DFT results

[r2SCAN with half a core hole] amorphous Ga-Zn oxide (Ga:Zn = 1:1), O atom (neighbours Ga at 1.89 Å (which has 4 O), Ga at 1.90 Å (4 O), Zn at 2.14 Å (4 O), Zn at 2.28 Å (5 O)), defect-free, quenched sample 4, 1 eV broadening, energy scale calibrated to ZnO's measured peak (remark: not checked against measurements; a learned potential made the glass): O K-edge XAS peak cross-section (1st of 2 peaks) = 1.51 Mb, absolute height of the 2nd of 2 peaks in the oxygen K-edge absorption spectrum = 1.30 Mb
[LAK with a full core hole on r2SCAN geometries] a-Ga-Zn-O (cation ratio Ga:Zn = 2:1), O atom (neighbours Ga at 1.84 Å (which has 4 O), Ga at 1.87 Å (4 O), Ga at 2.05 Å (5 O), Zn at 2.37 Å (6 O)), sample 3, generated by quenching, no defect introduced, smeared by 1 eV, energy axis anchored to the peak position measured for ZnO (remark: not checked against measurements; a learned potential made the glass): O K-edge XAS peak cross-section (1st of 2 peaks) = 1.12 Mb, absolute height of the 2nd of 2 peaks in the oxygen K-edge absorption spectrum = 0.89 Mb
[LAK with a full core hole on r2SCAN geometries] amorphous oxide with a metal composition of In:Ga:Zn = 3:2:1, O atom (neighbours In at 2.06 Å (which has 5 O), In at 2.07 Å (5 O), In at 2.08 Å (6 O); 2.41 Å from the defect) at an O vacancy (charge +2; the missing O was bonded to 4 In; nearest metals In at 2.4 Å, In at 2.4 Å, In at 2.6 Å, In at 2.7 Å and Ga at 3.3 Å), smeared by 1 eV, energy axis anchored to the peak position measured for ZnO (remark: not checked against measurements; a learned potential made the glass; includes a lasting rearrangement of the glass): O K-edge XAS peak cross-section (1st of 3 peaks) = 1.00 Mb, absolute height of the 2nd of 3 peaks in the oxygen K-edge absorption spectrum = 0.79 Mb, O K-edge XANES peak cross-section (peak 3 of 3) = 0.34 Mb
[r2SCAN with half a core hole] low-density amorphous InGaZnO₄ (5.53 g/cm³), O atom (of a hydroxyl; neighbours In at 2.09 Å (which has 5 O), In at 2.18 Å (5 O); H at 0.968 Å; 0.97 Å from the defect) at interstitial H (charge +1; as a hydroxyl; nearest metals In at 2.5 Å, In at 2.6 Å, Ga at 2.9 Å, In at 3.2 Å and In at 3.5 Å), smeared by 1 eV, energy axis anchored to the peak position measured for ZnO (remark: not checked against measurements; a learned potential made the glass): O K-edge XAS peak cross-section (1st of 3 peaks) = 1.13 Mb, absolute height of the 2nd of 3 peaks in the oxygen K-edge absorption spectrum = 0.92 Mb, O K-edge XANES peak cross-section (peak 3 of 3) = 0.77 Mb